compound & system & method & remark & result \\
\hline
the aqueous oxidation of the Si-H bond of SiH2(CH3)-H (a cluster model of hydrogen-rich SiC or SiCO) by peracetic acid & 3 further explicit waters, etchant at 1 mol/L, multistep oxidation & ωB97M-V/C-PCM//B3LYP-D4 & this method missed its lab check; the change with temperature is unreliable & log10 of the pseudo-first-order Eyring rate constant per bond in s⁻¹ at 80 °C and 1 mol/L etchant -11.3 \\
Si-Si scission by F⁻(aq) (Si model cluster: Si(SiH$_3$)(OH)$_2$-SiH$_3$) & 4 further explicit waters, etchant at 1 mol/L, associative path & ωB97M-V/C-PCM//B3LYP-D4 & this method missed its lab check; the change with temperature is unreliable & log10 of the pseudo-first-order Eyring rate constant per bond in s⁻¹ at 80 °C and 1 mol/L etchant 5.9 \\
cleavage by aqueous HF of the Sn–N bond in a Sn(OH)$_3$-NHSn(OH)$_3$ cluster modeling the oxidized surface of tin nitride & 3 further explicit waters, etchant at 1 mol/L, a path on which the metal first binds the new group & r²SCAN-D4/SMD//B3LYP-D4 & this method missed its lab check; the change with temperature is unreliable; the metal has fewer neighbors than in many solids, so may react far more easily than its film; the metal may hold too few waters; ωB97M-V's barriers on metals are below measured ones; forms with a further bridge, which can be much lower, were left out & log10 of the pseudo-first-order Eyring rate constant per bond in s⁻¹ at 80 °C and 1 mol/L etchant 2.2 \\
H$_3$PO$_4$-mediated Sn–O bond scission in the SnO$_2$ model cluster Sn(OH)$_3$-OSn(OH)$_3$ in water & 4 further explicit waters, etchant at 1 mol/L, a path on which the metal first binds the new group & r²SCAN-D4/SMD//B3LYP-D4 & this method missed its lab check; the change with temperature is unreliable; rough, as its top isn't a saddle; the metal has fewer neighbors than in many solids, so may react far more easily than its film; the metal may hold too few waters; ωB97M-V's barriers on metals are below measured ones; forms with a further bridge, which can be much lower, were left out & log10 of the pseudo-first-order Eyring rate constant per bond in s⁻¹ at 80 °C and 1 mol/L etchant 6.4; log10 of the pseudo-first-order Eyring rate constant per bond in s⁻¹ at 160 °C and 1 mol/L etchant 7.8 \\
H$_3$PO$_4$-mediated Ta–O bond scission in the Ta$_2$O$_5$ model cluster TaO(OH)$_2$-OTaO(OH)$_2$ in water & 2 further explicit waters, etchant at 1 mol/L, a path on which the metal first binds the new group & PBE0-D3(BJ)/SMD//B3LYP-D4 & this method missed its lab check; the change with temperature is unreliable; a lower path may exist; the metal has fewer neighbors than in many solids, so may react far more easily than its film; the metal may hold too few waters; ωB97M-V's barriers on metals are below measured ones; forms with a further bridge, which can be much lower, were left out & log10 of the pseudo-first-order Eyring rate constant per bond in s⁻¹ at 80 °C and 1 mol/L etchant 3.3; log10 of the pseudo-first-order Eyring rate constant per bond in s⁻¹ at 160 °C and 1 mol/L etchant 5.1 \\
the aqueous cleavage of the Al-O bond of Al(OH)F(H2O)-OAl(OH)2(H2O) (a cluster model of Al2O3) by H3PO4 & 3 further explicit waters, etchant at 1 mol/L, a path on which the metal first binds the new group & r²SCAN-D4/SMD//B3LYP-D4 & this method missed its lab check; the change with temperature is unreliable; the metal has fewer neighbors than in many solids, so may react far more easily than its film; the metal may hold too few waters; ωB97M-V's barriers on metals are below measured ones; forms with a further bridge, which can be much lower, were left out & log10 of the pseudo-first-order Eyring rate constant per bond in s⁻¹ at 80 °C and 1 mol/L etchant 4.3; log10 of the pseudo-first-order Eyring rate constant per bond in s⁻¹ at 160 °C and 1 mol/L etchant 5.8 \\
H$_3$PO$_4$-aided aqueous reaction of water with the SiO$_2$ model cluster Si(OSiH$_3$)F$_2$-OSiH$_3$ that breaks the Si–O bond & 3 further explicit waters, etchant at 1 mol/L, associative path & ωB97M-V/C-PCM//B3LYP-D4 & this method missed its lab check & log10 of the pseudo-first-order Eyring rate constant per bond in s⁻¹ at 25 °C and 1 mol/L etchant 2.5 \\
the aqueous cleavage of the Si-O bond of Si(OH)3-OSi(OSiH3)3 (a cluster model of SiO2) by acid hydrolysis with H3O⁺ & 3 further explicit waters, etchant at 1 mol/L, associative path & PBE0-D3(BJ)/SMD//B3LYP-D4 & this method missed its lab check; the change with temperature is unreliable; probably too high, as the hydronium must stay beside the bond & log10 of the pseudo-first-order Eyring rate constant per bond in s⁻¹ at 80 °C and 1 mol/L etchant -2.0; log10 of the pseudo-first-order Eyring rate constant per bond in s⁻¹ at 160 °C and 1 mol/L etchant -1.3 \\
H$_3$PO$_4$-mediated Si–O bond scission in the SiO$_2$ model cluster Si(OH)$_3$-OSiH$_3$ in water & 2 further explicit waters, etchant at 1 mol/L, associative path & LC-ωPBE-D3(BJ)/SMD//B3LYP-D4 & this method missed its lab check; the change with temperature is unreliable & log10 of the pseudo-first-order Eyring rate constant per bond in s⁻¹ at 80 °C and 1 mol/L etchant 2.3; log10 of the pseudo-first-order Eyring rate constant per bond in s⁻¹ at 160 °C and 1 mol/L etchant 2.3 \\
the aqueous oxidation of the Si-Si bond of SiF3-SiH(SiH3)2 (a cluster model of silicon) by H2O2 & 3 further explicit waters, etchant at 1 mol/L, multistep oxidation & r²SCAN-D4/SMD//B3LYP-D4 & this method missed its lab check; the change with temperature is unreliable & log10 of the pseudo-first-order Eyring rate constant per bond in s⁻¹ at 80 °C and 1 mol/L etchant 7.4 \\
aqueous cleavage of the Ga-O bond of Ga(OH)2(H2O)-OZn(OH)(H2O)2 (a cluster model of an oxide of In, Ga, Zn or Sn, such as IGZO or ITO) by oxalic acid & 3 further explicit waters, etchant at 1 mol/L, a path on which the metal first binds the new group & r²SCAN-D4/SMD//B3LYP-D4 & this method missed its lab check; the change with temperature is unreliable; the metal has fewer neighbors than in many solids, so may react far more easily than its film; the metal may hold too few waters; ωB97M-V's barriers on metals are below measured ones; forms with a further bridge, which can be much lower, were left out & log10 of the pseudo-first-order Eyring rate constant per bond in s⁻¹ at 80 °C and 1 mol/L etchant 5.1 \\
aqueous oxidation of the SiF-Si back bond at a corner site of an H-capped Si10 cluster modelling silicon (111), by H$_2$O$_2$ with HCl & 3 further explicit waters, etchant at 1 mol/L, its parts already together, multistep oxidation & PBE0-D3(BJ)/SMD//B3LYP-D4 & this method missed its lab check; the change with temperature is unreliable & per-bond log10 TST rate (rate in s⁻¹) for 1 M preassociated etchant at T = 80 °C -2.3 \\
the aqueous cleavage of the Si-N bond of SiF3-NHSiH3 (a cluster model of silicon nitride) by OH⁻ & 4 further explicit waters, etchant at 1 mol/L, associative path & r²SCAN-D4/SMD//B3LYP-D4 & this method missed its lab check; the change with temperature is unreliable; ωB97M-V's Si-N barriers are far below those from measured etch rates & log10 of the pseudo-first-order Eyring rate constant per bond in s⁻¹ at 80 °C and 1 mol/L etchant 6.1 \\
wet-etch step in which aqueous H$_2$O$_2$ breaks the Ti-O bond of the TiO$_2$ cluster model Ti(OH)F$_2$-OTi(OH)$_3$ while keeping its own O-O bond & 3 further explicit waters, etchant at 1 mol/L, a path on which the metal first binds the new group & PBE0-D3(BJ)/SMD//B3LYP-D4 & this method missed its lab check; the change with temperature is unreliable; the metal has fewer neighbors than in many solids, so may react far more easily than its film; the metal may hold too few waters; ωB97M-V's barriers on metals are below measured ones; forms with a further bridge, which can be much lower, were left out & log10 of the pseudo-first-order Eyring rate constant per bond in s⁻¹ at 80 °C and 1 mol/L etchant 6.3 \\
hydrolysis of the Si–O bond in Si(OH)$_3$-OAl(OH)$_2$(H$_2$O) (aluminum silicate cluster model) by water in aqueous solution & 3 further explicit waters, in pure water, associative path & LC-ωPBE-D3(BJ)/SMD//B3LYP-D4 & this method missed its lab check; the metal has fewer neighbors than in many solids, so may react far more easily than its film; the metal may hold too few waters; forms with a further bridge, which can be much lower, were left out & log10 of the pseudo-first-order Eyring rate constant per bond in s⁻¹ at 25 °C in pure water -0.2 \\
aqueous cleavage of the Si-C bond of SiF$_3$-CH$_2$OH (a cluster model of a low-k film, as made or after a plasma) by acid hydrolysis with H$_3$O⁺ & 3 further explicit waters, etchant at 1 mol/L, associative path & DLPNO-CCSD(T)/CBS//B3LYP-D4 plus ωB97M-V/SMD solvation & this method missed its lab check; the change with temperature is unreliable; probably too high, as the hydronium must stay beside the bond & log10 of the pseudo-first-order Eyring rate constant per bond in s⁻¹ at 80 °C and 1 mol/L etchant -16.1; log10 of the pseudo-first-order Eyring rate constant per bond in s⁻¹ at 160 °C and 1 mol/L etchant -12.8 \\